Calculated properties

r²SCAN predicts that an In atom (bonded to 5 O; 3.05 Å from the defect) at interstitial H (charge -1; as H on metal; nearest metals In at 1.8 Å, Ga at 3.0 Å, Ga at 3.0 Å, In at 3.0 Å and Zn at 3.1 Å) in amorphous InGaZnO4 of low density (4.75 g/cm³) (remark: not checked against measurements; a learned potential made the glass; usually not the lowest form at this charge; without the cell's charged background, about 0.2 eV higher per unit of positive charge; with the core hole its sign may differ) has an initial-state In 1s core-level binding energy shift relative to the In average in the defect-free film of -0.37 eV and an In 1s binding energy shift without final-state effects, relative to the same atom in the absence of the defect of -0.05 eV.